Calculated properties

4H-SiC (space group P6_3mc), Si_{C}-Cl_{C} pair, 4H polytype, charge +1, on the C site with 4 Si at 1.88 to 1.90 Å and the C site with 4 Si at 1.89 Å by DFT-r2SCAN (remark: such values missed their lab check) → initial-state C 1s binding-energy shift from the perfect crystal (mean over 2 atoms 3.5 Å from the defect's centre) 0.80 eV, initial-state C 1s binding-energy shift from the perfect crystal (one atom 3.9 Å from the defect's centre) 0.33 eV, initial-state C 1s binding-energy shift from the perfect crystal (mean over 2 atoms 4.1 Å from the defect's centre, the lower in value of 2 sorts there) 0.28 eV, initial-state C 1s binding-energy shift from the perfect crystal (mean over 2 atoms 4.1 Å from the defect's centre, the higher in value of 2 sorts there) 0.78 eV, initial-state C 1s binding-energy shift from the perfect crystal (mean over 2 atoms 4.5 Å from the defect's centre) 0.69 eV